{"compound": "AgCuAl", "space_group": "P3m1", "method": "DFT-r2SCAN", "remark": "without LO-TO splitting", "highest optical phonon frequency at Γ [cm⁻¹]": 292}
{"compound": "rutile-type WO2", "method": "PET-OMAD-S (machine-learned potential)", "C44 [GPa]": 127.6, "ν (Hill average)": 0.296}
{"compound": "In2GaAlO6", "space_group": "P-6m2", "method": "DFT-PBEsol", "frequency of the lowest Γ-point optical mode (negative values denote imaginary frequencies) [cm⁻¹]": 87.21}
{"compound": "monoclinic Hf3SiO8", "space_group": "P2/m", "method": "HSE06@PBE", "calculated VBM–CBM gap [eV]": 4.9}
{"compound": "tetragonal NiMnBr4", "space_group": "P4/nbm", "method": "vdW-DF2", "E_form [eV atom⁻¹]": -0.8}
{"compound": "trigonal SnHgNi2", "space_group": "P-3m1", "method": "DFT-PBEsol", "E_form [eV atom⁻¹]": -0.1}
{"compound": "cubic CrLiCsO4", "space_group": "F-43m", "method": "r2SCAN+rVV10", "remark": "doubtful", "harmonic average of the effective mass of holes over crystal directions [m0]": 2.673}
{"compound": "trigonal TiS2", "space_group": "P-3m1", "system": "+2.4% (0001) biaxial strain", "method": "PBE+D3(BJ)", "frequency of the lowest Γ-point optical mode (negative values denote imaginary frequencies) [cm⁻¹]": 141.1}